First-principles data

At the DFT (PBEsol) level, selenium substituting for iodine (Se$_\text{I}$) (site 1 of 4) in orthorhombic NaCa$_{2}$TlI$_{6}$ (space group #38) (1 in 18) (remark: doubtful: the moment doesn't fit the electron count, so bands are partly filled on this k-mesh) shows a total spin magnetic moment of the cell of 0.751 μB and a maximum site-projected spin moment of 0.206 μB.
According to HLE16, rubidium incorporated on the potassium sublattice in RuK2F2Cl4 (space group #12) (1 in every 8 substituted) has a total spin magnetic moment of the cell of 7.998 μB and a maximum site-projected spin moment of 1.733 μB.
At the rMS-RPBEl level, Sr3Ga3Al2 (space group P21/m) shows an average DOS within approximately ±0.4 eV of the Fermi level of 0.359 states/eV per atom.
According to SevenNet-0 (machine-learned potential), 9R-barium metagermanate has a volume per atom of 13.7 Å³ per atom.
According to DFT (PBEsol), Ca6AuAg (space group I4/mmm) (remark: without LO-TO splitting) has a top zone-centre optical mode of 185 cm-1.
According to rVV10, a neutral Mg-on-Sn antisite (site 1 of 2) in MgSn2ZnO4 (space group Pm) (32-atom cell, from the pure elements) has a ΔE$_{f}$ of -2.30 eV.
At the HSE12s level, ScZrN2 (space group R-3m) shows an average DOS within approximately ±0.2 eV of the Fermi level of 0.210 states/eV per atom and a mean Fermi speed of 9.146 10⁵ m/s.
At the CHGNet 0.3.0 (machine-learned potential) level, the α-rhombohedral elemental boron (10-11) surface (4.0 Å film) shows a surface energy of 1.40 J/m^2.